Calculated properties

MS2 predicts that pyrochlore La₂Ti₂O₇ has a hole mass (harmonic mean over directions) of 0.677 m_e.

DFT (PBEsol) gives ZrSi in Cmmm, no. 65 (remark: without LO-TO splitting) a highest zone-center phonon frequency of 329 cm-1.

GLLB-SC predicts that Zn₅HgS₆ in P3m1, no. 156 has a hole mass (harmonic mean over directions) of 0.644 m_e.

DFT (PBEsol) predicts that GaB₂As₃ in P3m1, no. 156 has a shear modulus (Hill average) of 73.04 GPa, a Young's modulus (Hill average) of 177.4 GPa, an elastic constant C11 of 197.6 GPa, an elastic constant C12 of 48.04 GPa, an elastic constant C13 of 47.85 GPa and an elastic constant C33 of 255.2 GPa.